Simulation summary

GaAlCl6 (Cm) by r2SCAN+D4 → volume 29 Å³/atom
NaLi2Pt2Zn3 (R3m) by r2SCAN → volume 15 Å³/atom